Calculated properties

r2SCAN-L predicts that a neutral Cu interstitial in CdZn5S5Se (R3) (24-atom cell, from the pure elements) (remark: doubtful: it includes the strain energy of another functional's geometry) has a formation energy of 2.83 eV.
r²SCAN gives a neutral rhodium monovacancy (V_Rh) (10-fold site) in Sn₇Rh₅ (I4mm, tetragonal) (36-atom host supercell, Sn-rich regime) a formation energy of 0.55 eV.